amorphous InGaZnO4, In atom (bonded to 6 O; to 5 O without the defect; 2.14 Å from the defect) at an O vacancy (charge +2; the missing O was bonded to 3 In and 1 Ga; nearest metals In at 2.1 Å, Ga at 2.3 Å, In at 2.5 Å, In at 3.0 Å and Ga at 3.3 Å) by LAK on r2SCAN geometries (remark: such values missed their lab check, which had only other elements; a learned potential made the glass; includes a lasting rearrangement of the glass) => QCC C_Q for In-115 -258 MHz
argutite (germanium(IV) oxide), Ga on the Ge site, charge -1, atom: Ge with 6 O at 1.85 to 1.92 Å, 2.9 Å from the defect by PBEsol ΔSCF on r2SCAN geometries (remark: such values missed their lab check) => ΔE_B(Ge 2p) relative to the perfect crystal -0.44 eV
c-elemental silicon, Ru interstitial, charge -1, spin 1/2, about D2d symmetry, nucleus: Si with 4 Si at 2.35 to 2.38 Å and 1 Ru at 2.68 Å, 2.68 Å from the atom with the most spin, mean of 2 alike by HSE06 hybrid DFT => net spin within the atom's Voronoi cell -0.004 electrons, PAW-sphere s spin population of the atom 0.001 electrons, p-orbital spin population in the atom's PAW sphere -0.002 electrons
the reaction CCCHCHCCHO* + O* → CCCHCHCCO* + OH* on Mo(111) by harmonic transition-state theory on optB88-vdW//rev-vdW-DF2 (remark: the same calculation in rev-vdW-DF2 missed its lab check on barriers) => log10 of the forward reaction rate per site in s⁻¹ at unit coverages and 200 °C 2.2, log10 of the forward reaction rate per site in s⁻¹ at unit coverages and 300 °C 4.1, log10 of the forward reaction rate per site in s⁻¹ at unit coverages and 400 °C 5.5, lg(k_rev/s⁻¹) at 300 °C, site-normalised, unit coverages 4.6
α-cristobalite SiO₂ (101) with silanol number α_OH = 4.9 nm⁻² (single silanols), S atom (in Cl2HMoOS; bonded to H and Mo; accepting an H bond from O) of the adsorbed product of the step O-MoOCl3* + H2S → O-MoOCl2(SH)* + HCl (earlier: MoOCl4 binds at O-H and loses Cl as HCl), adsorbed at an areal density of 0.61/nm² by r2SCAN ΔSCF on r2SCAN+rVV10 geometries (remark: its lab check passed, but had no case like this; the product may have lower forms) => S 2p3/2 binding energy (referenced to the vacuum level of the adsorbate-free surface, calibrated to one measured line) 168.38 eV
Al(N(CH3)2)(EtCp) adsorbed on Al/Ni-terminated NiAl(110) by rev-vdW-DF2 => net atoms-in-molecules (AIM) charge of the adsorbate 0.16 e, ΔΦ upon adsorption (1 adsorbate per 1.64 nm²) -0.67 eV, highest unscaled harmonic adsorbate frequency ω_max 3128 cm-1
bixbyite In2O3 (space group Ia-3), Si on In's site next to a vacancy of In, charge -2, on the In site with 6 O at 2.18 Å and the In site with 6 O at 2.13 to 2.23 Å, atom: O with 1 Si at 1.63 Å and 2 In at 2.13 to 2.41 Å, 1.6 Å from the defect by r2SCAN meta-GGA => O Bader charge q (ground state) -1.50 e, Bader charge difference Δq of O (defective minus pristine crystal) -0.21 e
clean (110) surface of AlAs, reaction In (adatom) + Al (top layer) → In (top layer) + Al (adatom) (an adatom's exchange into the top layer), 1.36 nm² supercell by HSE06-D3(BJ)//r2SCAN+rVV10 (remark: not checked against measurements) => activation energy barrier (E_a) 1.71 eV, barrier for the reverse reaction 0.61 eV
Ir(111) surface with a 1/4 ML (2×2) oxygen overlayer in fcc hollow sites, Cl atom (bonded to Ir of the surface) of adsorbed atomic Cl, adsorbed at an areal density of 0.98/nm² by r2SCAN+rVV10 => r(Cl_ads–Ir_surf) 2.29 Å, height h above the top non-H atom of the adsorbate-free slab 1.1 Å
amorphous In-Ga-O with In:Ga = 3:1, O atom (bonded to 4 In and 1 Ga; 3.43 Å from the defect) at interstitial H (charge +1; as a hydroxyl; nearest metals In at 2.6 Å, In at 2.7 Å, In at 2.8 Å, Ga at 2.9 Å and In at 3.5 Å) by HSE06 on r2SCAN geometries (remark: such values missed their lab check; a learned potential made the glass) => ¹⁷O quadrupole coupling constant (C_Q) 2.30 MHz
fully passivated Ge(100)-2×1 with one OH on each dimer atom along one side of the row and one H on each along the other, band of the Ge-O stretch of O bonded to Ge and Mo (mixed with the skeletal bend at Mo bonded to Cl and three O; one mode per cell) at the reacting site after the step O-H* + MoO2Cl2 → O-MoO2Cl* + HCl, 1.3 nm² surface cell by DFT (PBEsol) (remark: the product may have lower forms) => average interatomic distance in the bonds that stretch 1.839 Å
bare ruthenium(0001), reaction Hf(NMe2)4 → C8H23HfN4* + H* (by C-H scission; Hf(NMe2)4 = tetrakis(dimethylamido)hafnium) at a full inhibitor layer of ethanethiol (bound by EtSH → C2H5S* + ½ H2; 6.3 per nm²), 1.57 nm² surface unit cell, gas-phase pressure of 10 Pa by transition-state theory on r2SCAN+rVV10 (remark: not checked against measurements; with estimated vibrations) => Arrhenius activation energy for reaction from the adsorbed state (250 °C) 2.62 eV, log10 of the attempt frequency for reaction from the adsorbed state in s⁻¹ at 250 °C 8.6, lg(k/s⁻¹) for the reaction starting from the adsorbed state, 250 °C -16.7, log10 of the reactive sticking probability at 250 °C -30.2
a free-standing (111) film of 5 cation layers cut from monoclinic (P21/c) HfO2, with 1 HCl taken up on each face per 49 Å² cell by r2SCAN+rVV10 (remark: not checked against measurements) => d_1,2 (cation layers numbered from the surface, mean of both surfaces) 2.817 Å, d_2,3 (cation layers numbered from the surface, mean of both surfaces) 2.819 Å
Ti₂PbC MAX phase, r2SCAN-relaxed structure by r2SCAN with spin–orbit coupling => average Fermi velocity 4.89 ×10⁵ m/s
Cu substituting for Rh at the Σ3 (112)[1-10] symmetric tilt grain boundary in CsCl-type RhAl, one solute atom per 0.87 nm² by RPBE (remark: not checked against measurements) => solute binding energy at the most stable site relative to a substitutional site in bulk RhAl, negative if bound -0.68 eV
nickel monosilicide (NiSi) (space group Pnma, No. 62), unsupported (100) film with a thickness of 0.77 nm, made, 12-atomic-layer slab, both surfaces Si-terminated, unrelaxed spacing of 0.87 Å to the subsurface Ni layer, ordered N adlayer (5.4 atoms/nm²) on the top surface, T = 300 K, transport along [001] by PBEsol on rescaled r2SCAN geometries (remark: not checked against measurements; partly reconstructed from the ideal cut) => ballistic Landauer conductance per unit width at μ − E_F = -0.2 eV 2.38 G₀/nm, ballistic Landauer conductance per unit width at μ − E_F = -0.1 eV 2.03 G₀/nm, ballistic Landauer conductance per unit width at μ − E_F = +0.1 eV 3.17 G₀/nm, ballistic Landauer conductance per unit width at μ − E_F = +0.2 eV 3.76 G₀/nm
AlMe3 adsorbed on Pt(111), with a quarter layer of O in fcc hollows (2×2), intact molecule, surface coverage 0.94 nm^-2 by r2SCAN+rVV10 (remark: not checked against measurements; at best metastable, as a reacted form is lower in r2SCAN+rVV10) => binding energy relative to ½ Al2Me6(g) (negative = more stable than the free dimer) -0.40 eV
C at the Rh(111)/TiN(111) coincidence interface with Ti-terminated TiN, area per solute 1.00 nm², supercell with 16:13 surface cells, rotation angle 13.9°, in-plane strains in TiN of -0.4% and -0.4% by r2SCAN meta-GGA (remark: not checked against measurements; an idealized interface, with no sites tried inside the TiN; the conductor would break within itself first) => energy to move a solute from an interstitial site in bulk Rh to the TiN fracture surface (negative if bound) -0.99 eV
gas-phase dissociative attachment (e + RhF₂(OH) → OH⁻ + RhF₂) by CCSD(T)//ωB97X-D3(BJ) (remark: not checked against measurements) => reaction threshold energy from thermochemistry at 0 K 0.27 eV
the gas-phase dissociative electron attachment e⁻ + PdCl2 → PdCl + Cl⁻ by CCSD(T)//ωB97X-D3(BJ) (remark: not checked against measurements) => reaction threshold energy from thermochemistry at 0 K -1.34 eV
Mo(CO)₂ + Cl⁺ + 2e⁻ channel in the electron ionization of gas-phase MoCl(CO)₂ by B2GP-PLYP-D3(BJ)//ωB97X-D3(BJ) (remark: not checked against measurements; a ground state's spin is unsure) => reaction threshold energy from thermochemistry at 0 K 17.06 eV
clean (111) surface of rhodium, W atom (in C4O4W; bonded to 4 C, and to 3 Rh of the surface) of reacted W(CO)6 (split into C4O4W (on Rh) and 2 × CO (on Rh)), adsorbed at an areal density of 1.01/nm² by RPBE ΔSCF on r2SCAN+rVV10 geometries (remark: its lab check passed, but had no case like this; its calibration, in a metal, may not carry over; other products may be lower; less sure for a transition metal in a compound) => binding energy of the W 4f7/2 photoemission line (zero at the Fermi level, calibrated using one measured line) 30.95 eV
initially bare InP(110), after adsorbing 8.2 F per nm², reaction 1/2 F2(g) → F(surface), 1.47 nm² cell by RPBE//r2SCAN+rVV10 (remark: r2SCAN+rVV10 missed its lab check on metals; a rebuilt layer, which a real surface needn't reach) => ΔE_r averaged over coverage from 0 to this value -3.08 eV, incremental reaction energy, averaged from 5.4 per nm² up to this coverage -3.21 eV
RuAl (space group Pm-3m), (210) surface, outer planes as cut: Ru/Al/Ru/Al at depths of 0.0/0.7/1.3/2.0 Å by r2SCAN+rVV10//rev-vdW-DF2 (remark: not checked against measurements) => specific surface energy (at mid-range chemical potentials) 3.41 J/m²
Hf(MeCp)2Me(OMe) adsorbed on bare β-Mo2N(001), coverage 0.69 per nm², intact by r2SCAN+rVV10 (remark: this method missed its lab check; partly dissociated, with a bond stretched by over 18%; the surface is metastable, as it has a lower form; at best metastable, as a reacted form is lower in r2SCAN+rVV10) => adsorption energy, defined as E(adsorbate/surface) − E(surface) − E(free adsorbate) -2.57 eV